Simulation summary

formula	symmetry	method	magnetic moment [μB/atom]
Na8Li15F23	P-1, #2	r2SCAN+rVV10	0.00